DFT results

H_O in a-InWO (In:W = 5:1), average of 3 sites, each coordinated by 2 In | HSE06 hybrid DFT (remark: a learned potential made the glass; not checked against measurements; leaves out levels buried in the valence band; some of its traps are shallow in r2SCAN, and may ionise in a larger cell) | occupied Kohn-Sham defect level with respect to the conduction band edge, charge -1 -1.18 eV
interstitial H in amorphous Sn-Zn oxide (Sn:Zn = 1:1), mean over sites | r2SCAN meta-GGA (remark: a learned potential made the glass; not checked against measurements; leaves out levels buried in the valence band, so may be too shallow; some of its traps are shallow in r2SCAN, and may ionise in a larger cell) | filled defect level Ed − E_CBM (Kohn-Sham), charge -1, as a hydroxyl beside two trapped electrons -0.31 eV
an O vacancy holding one H in amorphous In-Hf-Zn oxide (In:Hf:Zn = 3:1:2), mean over sites | r2SCAN meta-GGA (remark: a learned potential made the glass; not checked against measurements; leaves out levels buried in the valence band, so may be too shallow; some of its traps are shallow in r2SCAN, and may ionise in a larger cell) | occupied Kohn-Sham defect level with respect to the conduction band edge, charge -1 -0.64 eV
an O vacancy in amorphous In-La oxide (In:La = 5:1), mean over sites | r2SCAN meta-GGA (remark: a learned potential made the glass; probably too shallow; leaves out levels buried in the valence band, so may be too shallow; some of its traps are shallow in r2SCAN, and may ionise in a larger cell) | occupied Kohn-Sham defect level with respect to the conduction band edge, charge 0 -0.56 eV
interstitial H in amorphous In-Sn-Zn oxide (In:Sn:Zn = 1:1:1), mean over sites | DD-PBE0 (remark: a learned potential made the glass; not checked against measurements; leaves out levels buried in the valence band, so may be too shallow; some of its traps are shallow in r2SCAN, and may ionise in a larger cell) | filled defect level Ed − E_CBM (Kohn-Sham), charge -1, as a hydroxyl beside two trapped electrons -1.36 eV
oxygen vacancy in amorphous indium–tantalum oxide (In:Ta atomic ratio 5:1), average over sites | HISS (remark: a learned potential made the glass; leaves out levels buried in the valence band, so may be too shallow; some of its traps are shallow in r2SCAN, and may ionise in a larger cell) | occupied Kohn-Sham defect level with respect to the conduction band edge, charge 0 -1.72 eV
H_O in a-InSiO (In:Si = 5:1), average over sites | r2SCAN meta-GGA (remark: a learned potential made the glass; not checked against measurements; leaves out levels buried in the valence band, so may be too shallow; some of its traps are shallow in r2SCAN, and may ionise in a larger cell) | occupied Kohn-Sham defect level with respect to the conduction band edge, charge -1 -0.13 eV